[LAK] trigonal ordered PbGe2.5Si2.5 (P3m1): N(E) within ~0.4 eV of EF = 0.059 states/eV per atom
[r2SCAN meta-GGA] orthorhombic Ti2CoNiGe2 (Pmn21), ε_biax = +2.4% in the (001) plane, all other strains zero: N(E) within ~0.4 eV of EF = 0.704 states/eV per atom